DFT results

Task: estimate the r2SCAN+rVV10 result for initially bare GaAs(110), after adsorbing 6.7 HCl per nm² (1.35 nm² cell) (remark: a rebuilt layer, which a real surface needn't reach; from a provisional projection).
Answer: average Cl–Ga ICOHP of added Cl bonded to 1 Ga -6.54 eV and mean ICOBI per Cl–Ga bond, added Cl with 1 Ga neighbours 0.88